Simulation summary

DFT-r2SCAN run on NbZr on amorphous ZrO2 (remark: a learned potential made the glass; this method failed a lab check: effective work function on HfO₂) finished: effective work function = 3.766 eV
DFT-r2SCAN run on Hf3Ru/a-HfO2 (remark: a learned potential made the glass; this method failed a lab check: effective work function on HfO₂) finished: effective work function = 3.385 eV
DFT-r2SCAN run on crystalline Ru3Ti/a-ZrO2, interfacial oxygen 7 nm⁻² (remark: a learned potential made the glass; this method failed its lab check) finished: effective work function = 4.666 eV
DFT-r2SCAN run on crystalline Pt3V on amorphous HfSiO4 with 4.5 O/nm² between them (remark: a learned potential made the glass; this method failed its lab check) finished: effective work function = 5.817 eV
DFT-r2SCAN run on crystalline V/a-ZrO2 (remark: a learned potential made the glass; this method failed its lab check) finished: effective work function = 3.635 eV
DFT-r2SCAN run on crystalline HfWN2/a-Al2O3 (remark: a learned potential made the glass; this method failed its lab check) finished: effective work function = 4.720 eV
DFT-r2SCAN run on Co3Ni/a-ZrO2 (remark: a learned potential made the glass; this method failed a lab check: effective work function on HfO₂) finished: effective work function = 4.316 eV
DFT-r2SCAN run on WSi3/a-HfO2 (remark: a learned potential made the glass; this method failed a lab check: effective work function on HfO₂) finished: effective work function = 3.886 eV
DFT-r2SCAN run on Ba3Ir/a-ZrO2 (remark: a learned potential made the glass; this method failed a lab check: effective work function on HfO₂) finished: effective work function = 3.563 eV
DFT-r2SCAN run on largely disordered BaRu/a-HfO2 (remark: a learned potential made the glass; this method failed its lab check) finished: effective work function = 3.299 eV
DFT-r2SCAN run on PdSi3 on amorphous ZrO2 (remark: a learned potential made the glass; this method failed a lab check: effective work function on HfO₂) finished: effective work function = 3.856 eV
DFT-r2SCAN run on crystalline HfMo/a-HfSiO4, interfacial oxygen 7 nm⁻² (remark: a learned potential made the glass; this method failed its lab check) finished: effective work function = 4.029 eV
DFT-r2SCAN run on largely disordered BaTi/a-Al2O3, interfacial oxygen 7 nm⁻² (remark: a learned potential made the glass; this method failed its lab check) finished: effective work function = 3.335 eV
DFT-r2SCAN run on TiW/a-Al2O3 (remark: a learned potential made the glass; this method failed a lab check: effective work function on HfO₂) finished: effective work function = 3.721 eV
DFT-r2SCAN run on crystalline HfZrC2 on amorphous HfSiO4 (remark: a learned potential made the glass; this method failed its lab check) finished: effective work function = 4.651 eV
DFT-r2SCAN run on largely disordered AlMg/a-HfO2, interfacial oxygen 2 nm⁻² (remark: a learned potential made the glass; this method failed its lab check) finished: effective work function = 3.556 eV
DFT-r2SCAN run on Ir3Mo on amorphous ZrO2 (remark: a learned potential made the glass; this method failed a lab check: effective work function on HfO₂) finished: effective work function = 4.648 eV
DFT-r2SCAN run on Sr3Co/a-Al2O3 (remark: a learned potential made the glass; this method failed a lab check: effective work function on HfO₂) finished: effective work function = 3.222 eV
DFT-r2SCAN run on Pt3Be/a-Al2O3 (remark: a learned potential made the glass; this method failed a lab check: effective work function on HfO₂) finished: effective work function = 5.212 eV
DFT-r2SCAN run on crystalline NbAlN2/a-HfO2, interfacial oxygen 7 nm⁻² (remark: a learned potential made the glass; this method failed its lab check) finished: effective work function = 4.690 eV
DFT-r2SCAN run on CrNb/a-HfSiO4 (remark: a learned potential made the glass; this method failed a lab check: effective work function on HfO₂) finished: effective work function = 3.999 eV
DFT-r2SCAN run on Ir3Co/a-HfO2 (remark: a learned potential made the glass; this method failed a lab check: effective work function on HfO₂) finished: effective work function = 4.687 eV
DFT-r2SCAN run on Re3Y/a-HfO2 (remark: a learned potential made the glass; this method failed a lab check: effective work function on HfO₂) finished: effective work function = 3.502 eV
DFT-r2SCAN run on crystalline Zr3WN4/a-ZrO2 (remark: a learned potential made the glass; this method failed its lab check) finished: effective work function = 3.519 eV